According to r2SCAN shifted to the HSE06 gap, Re3Na2S6 (space group C2/c) has a n_∞ of 2.85, a high-frequency dielectric constant of 8.13, a refractive index at 589 nm of 3.16, a long-wavelength Δn of 0.063, a Δn(589 nm) of 0.076 and a lowest photon energy with direct absorption coefficient α_dir ≥ 1 μm⁻¹ of 2.49 eV.
At the r2SCAN level, Nd2ONCl (space group P3m1) shows a hole effective mass in the ab plane of 3.0 m_e and a hole effective mass along c of 20 m_e.